clean Si(100)-p(2×2) asymmetric-dimer surface after addition of 13.5 F/nm², one impact of a neutral 25 eV Ar atom, incident along the normal, aimed at a point 0.1 Å from the highest atom, which is F, on a line that passes 0.10 Å from F 1.0 Å above the top and 1.01 Å from Si 0.2 Å below the top, slab at 0 K, depths below the host's highest atom, negative above it
functional: r2SCAN molecular dynamics
remark: one trajectory, not a mean
r(projectile–nearest atom) at t = 97.8 fs: 2.56 Å
r(projectile–nearest atom) at t = 176.2 fs: 2.76 Å
r(projectile–nearest atom) at t = 251.2 fs: 2.94 Å
r(projectile–nearest atom) at t = 281.2 fs: 3.11 Å
r(projectile–nearest atom) at t = 341.2 fs: 4.04 Å

monolayer of WSe2, one impact of a neutral 15 eV Ar atom, incident along the normal, aimed at a point 0.1 Å from the highest W atom, on a line that passes 1.84 Å from Se at the top and 1.87 Å from Se at the top, slab at 0 K, depths below the host's highest atom, negative above it
functional: r2SCAN molecular dynamics
remark: one trajectory, not a mean
r(projectile–nearest atom) at t = 65 fs: 2.77 Å
r(projectile–nearest atom) at t = 79.5 fs: 3.26 Å
r(projectile–nearest atom) at t = 92.7 fs: 3.65 Å
r(projectile–nearest atom) at t = 105.7 fs: 4.02 Å

clean monoclinic HfO2(-111) surface, one impact of a neutral 25 eV He atom, projectile launched perpendicular to the surface, aimed to miss oxygen 1.2 Å deep by 0.80 Å and hafnium 1.2 Å deep by 1.59 Å, 0 K substrate, depths taken from the highest host atom, negative above it
functional: r2SCAN molecular dynamics
remark: one trajectory, not a mean
r(projectile–nearest atom) at t = 319.2 fs: 1.82 Å

amorphous Al2O3 bearing F, in a rearranged configuration, one impact of a neutral 25 eV H atom, impinging along the normal, aimed 0.1 Å from the highest Al, with the line 0.84 Å from an F atom 1.3 Å over the top and 0.10 Å from an Al atom in the top level, surface at 0 K, depths below the host's highest atom (above it negative)
functional: r2SCAN molecular dynamics
remark: one trajectory, not a mean; a learned potential made the glass
r(projectile–nearest atom) at t = 5.6 fs: 0.74 Å
r(projectile–nearest atom) at t = 6.6 fs: 1.07 Å
r(projectile–nearest atom) at t = 8.6 fs: 2.19 Å
r(projectile–nearest atom) at t = 10.5 fs: 2.32 Å
r(projectile–nearest atom) at t = 11.5 fs: 2.39 Å
r(projectile–nearest atom) at t = 13.4 fs: 2.97 Å

(2×1)-reconstructed Si0.5Ge0.5(100) surface with every dimer atom capped by a single Cl, one impact of a neutral 25 eV Ne atom, impinging along the normal, aimed 0.1 Å from the highest Si, with the line 0.64 Å from an Cl atom 1.9 Å over the top and 0.10 Å from an Si atom in the top level, surface at 0 K, depths below the host's highest atom (above it negative)
functional: r2SCAN molecular dynamics
remark: one trajectory, not a mean
r(projectile–nearest atom) at t = 0.8 fs: 3.19 Å
r(projectile–nearest atom) at t = 5 fs: 2.56 Å
r(projectile–nearest atom) at t = 9.3 fs: 1.94 Å
r(projectile–nearest atom) at t = 14 fs: 1.43 Å
r(projectile–nearest atom) at t = 16.5 fs: 1.37 Å
r(projectile–nearest atom) at t = 22.2 fs: 1.84 Å